{"compound": "CuSbSe2", "space_group": "F-43m", "method": "DFT (r2SCAN)", "volume [Å³ per atom]": 25}
{"compound": "hexagonal Sr₄NiPtCu₂", "space_group": "P6̄m2, no. 187", "method": "DFT (r2SCAN)", "density ρ [g/cc]": 4.87, "ΔE vs. competing phases [meV per atom]": 40, "atomisation energy per atom [eV/atom]": 3.43, "DOS at E_F [per eV per atom]": 0.76}
{"compound": "HgBeCl3", "space_group": "C2/m", "method": "hybrid DFT (HSE06)", "calculated smallest direct band-gap energy E_g,dir [eV]": 4.20}
{"compound": "tetragonal Li₂CaGeO₄ (lithium calcium germanate)", "space_group": "I4̄2m, no. 121", "method": "hybrid DFT (HSE06)", "calculated smallest direct band-gap energy E_g,dir [eV]": 6.22, "density ρ [g/cc]": 3.63, "ΔE vs. competing phases [meV per atom]": -5}
{"compound": "BiTeI", "space_group": "Pnma", "method": "r²SCAN+rVV10", "density ρ [g/cc]": 6.79, "atomisation energy per atom [eV/atom]": 2.50, "expt.": "BiTeI (P3m1): density = 6.91 g/cm³"}
{"compound": "cubic TmTl₇", "space_group": "Im3̄m, no. 229", "method": "DFT (r2SCAN)", "volume [Å³ per atom]": 28}
{"compound": "LiScIn2F6", "space_group": "Fm-3m", "method": "HSE06+D3", "volume [Å³ per atom]": 14}
{"compound": "rhombohedral KNbO₃ (potassium metaniobate)", "space_group": "R3̄, no. 148", "method": "hybrid DFT (HSE06)", "net magnetization [μ_B/atom]": 0.0}
{"compound": "Pr2O2Se", "space_group": "P-3m1", "method": "DFT (r2SCAN)", "formation enthalpy [eV/atom]": -3.3}
{"compound": "rhombohedral KBO₂ (potassium metaborate)", "space_group": "R3̄c, no. 167", "system": "gap: HSE06, wavelength: 589, thickness: 500", "method": "r²SCAN+rVV10", "calculated Kane energy E_P of the lowest direct interband transition [eV]": 0.00}
{"compound": "tetragonal Na₂BaH₃Cl", "space_group": "I4mm, no. 107", "method": "rev-vdW-DF2", "net magnetization [μ_B/atom]": 0.0}
{"compound": "hexagonal Hg₃Tl₇", "space_group": "P6₃mc, no. 186", "method": "r²SCAN, from the Fermi surface", "average Drude plasma frequency [eV]": 3.35}
{"compound": "trigonal NbTeSe", "space_group": "P3m1, no. 156", "method": "r²SCAN+rVV10", "density ρ [g/cc]": 6.77, "ΔE vs. competing phases [meV per atom]": 59, "atomisation energy per atom [eV/atom]": 4.72, "DOS at E_F [per eV per atom]": 0.71}
{"compound": "CaNiN", "space_group": "P42/mmc", "method": "DFT (r2SCAN)", "intrinsic resistivity at 300 K [μΩ·cm]": 4}
{"compound": "rhombohedral RbBr₃ (rubidium tribromide)", "space_group": "R3̄m, no. 166", "method": "r²SCAN+rVV10", "volume [Å³ per atom]": 33}
{"compound": "orthorhombic Cs₂NaAlP₂", "space_group": "Ibam, no. 72", "method": "DFT (r2SCAN)", "ε(0)": 10}
{"compound": "LuScRh2", "space_group": "Fm-3m", "method": "DFT (r2SCAN)", "volume [Å³ per atom]": 18}
{"compound": "Tl2TeO3", "space_group": "P3", "method": "hybrid DFT (HSE06)", "calculated smallest direct band-gap energy E_g,dir [eV]": 4.03, "density ρ [g/cc]": 6.48}
{"compound": "triclinic Ca₂(CN₂)F₂", "space_group": "P1̄, no. 2", "method": "hybrid DFT (HSE06)", "high-frequency dielectric constant": 2.77, "frequency of the softest optical mode at the Brillouin-zone center [cm^-1]": 167, "wavenumber of the highest vibrational mode at the Brillouin zone center with TO–LO splitting [cm^-1]": 2202}
{"compound": "orthorhombic TlGaS₃", "space_group": "Cmc2₁, no. 36", "method": "r²SCAN+rVV10", "conduction-band density of states effective mass [m_0]": 0.20, "effective electron mass m_n* in the direction of lowest mass [m_0]": 0.20, "effective electron mass m_n* in the direction of largest mass [m_0]": 0.25, "energy separation to the next conduction band at the CBM [eV]": 1.20, "valence-band DOS effective mass [m_0]": 3.74, "hole effective mass in the lightest direction [m_0]": 0.77}
{"compound": "hexagonal SrZnGe", "space_group": "P6₃/mmc, no. 194", "method": "DFT-PBEsol", "intrinsic resistivity at 300 K [μΩ·cm]": 95}
{"compound": "tetragonal ordered PtHg₀.₅Cd₀.₅", "space_group": "P4/mmm, no. 123", "method": "DFT (r2SCAN)", "formation enthalpy [eV/atom]": -0.2}
{"compound": "ScTi3N4", "space_group": "Pm-3m", "method": "DFT (r2SCAN)", "solar absorptance α_s (flat surface) [%]": 32, "LSPR quality factor −ε′/ε″ (λ = 633 nm)": 2.71, "reflectance R at λ = 633 nm [%]": 77, "reflectance difference between polarizations at 633 nm [points]": 0, "second-largest principal plasma energy ħω_p as a fraction of the largest": 1}
{"compound": "rhombohedral Li₃Al₂Nb₃O₁₂", "space_group": "R3, no. 146", "system": "gap: HSE06, wavelength: 589, thickness: 500", "method": "an independent-particle absorption spectrum (r²SCAN, shifted to HSE06's gap)", "calculated energy of the absorption threshold above the fundamental gap [eV]": 0.09, "n at 589 nm": 2.16, "Δn at 589 nm": 0.009}
{"compound": "Na3NbO4", "space_group": "C2", "method": "DFT (r2SCAN)", "density ρ [g/cc]": 3.91, "atomisation energy per atom [eV/atom]": 5.00, "expt.": "Na3NbO4 (monoclinic, C2/m): density = 3.84 g/cm³"}
{"compound": "tetragonal ThIrSi", "space_group": "P4/nmm, no. 129", "method": "DFT (r2SCAN)", "volume [Å³ per atom]": 20}
{"compound": "orthorhombic Ba₂HfTiO₆", "space_group": "Amm2, no. 38", "method": "DFT (r2SCAN)", "high-frequency dielectric constant": 4.65, "frequency of the softest optical mode at the Brillouin-zone center [cm^-1]": 95, "wavenumber of the highest vibrational mode at the Brillouin zone center with TO–LO splitting [cm^-1]": 716, "average frequency ω_avg of the polar lattice vibrations [cm^-1]": 182}
{"compound": "rhombohedral CsCu₄As₂", "space_group": "R3̄m, no. 166", "method": "DFT (r2SCAN)", "density ρ [g/cc]": 6.54, "ΔE vs. competing phases [meV per atom]": 20, "atomisation energy per atom [eV/atom]": 3.35, "DOS at E_F [per eV per atom]": 0.28}
{"compound": "orthorhombic CuGaTe₂ (copper gallium ditelluride)", "space_group": "C222, no. 21", "method": "r²SCAN+rVV10", "density ρ [g/cc]": 5.99, "ΔE vs. competing phases [meV per atom]": -30, "atomisation energy per atom [eV/atom]": 3.36, "expt.": "CuGaTe2 (I-42d): cohesive energy = 3.239 eV per atom (heat of atomization); CuGaTe2 (chalcopyrite, I-42d): density = 5.99 g/cm³"}
{"compound": "orthorhombic Li₃NbO₄ (trilithium niobate)", "space_group": "Cmcm, no. 63", "method": "DFT (r2SCAN)", "ε(0)": 6, "expt.": "Li3NbO4 (I-43m): static permittivity = 15.8 (ceramic, at microwave frequency, sintered at 930 C for 2 h)"}
{"compound": "half-Heusler hafnium nickel stannide", "system": "element: Sn", "method": "PBEsol, harmonic", "lowest Γ-point optical phonon frequency (PBEsol, negative if imaginary) [cm^-1]": 173, "highest Γ-point phonon frequency without LO-TO splitting (PBEsol) [cm^-1]": 231, "PBEsol frequency of the softest cell-doubling mode (negative values denote imaginary modes) [cm^-1]": 87, "GGA-PBEsol frequency of the leading phonon instability (negative, 0 if absent) [cm^-1]": 0, "PBEsol highest phonon frequency ω_max [cm^-1]": 255, "mean vibrational frequency calculated with the PBEsol functional [cm^-1]": 165}
{"compound": "tetragonal Ta₄AlC₅", "space_group": "I4/m, no. 87", "method": "DFT (LDA)", "TDDFT reflectance at 58.4 nm [%]": 30.7, "TDDFT reflectance at 30.4 nm [%]": 2.96, "TDDFT absorption depth at 58.4 nm [nm]": 7.4, "TDDFT absorption depth at 30.4 nm [nm]": 7.0}